r2SCAN+D3(BJ)-ATM run on TaNbWSe4S2 (No. 8) (remark: doubtful: it includes the strain energy of another functional's geometry) finished: mixing energy relative to TaNbWS6 and TaNbWSe6 in the Cm structure = -3.773 meV per atom